{"formula": "Zr2InN", "sg": "R-3m", "xc": "HSE06", "calculated band gap [eV]": 0.00}
{"formula": "α-V2C", "case": "S in an interstitial position (S_i)", "xc": "r2SCAN", "change of the cell's net moment with one S atom added [μB]": 0.00}